With rev-vdW-DF2, we obtain for the reaction Me-amd* + O* → CH3NC(CH3)NCH2* + OH* on Ru(10-15) (Me-amd: N,N'-dimethylacetamidinate) (remark: not checked against measurements) a reaction energy (each species adsorbed separately) of 0.23 eV.